DFT results

DFT (r2SCAN) gives monoclinic TiGaLiGeO6 [Cm] a shear modulus of 72 GPa and a Young's modulus of 189 GPa.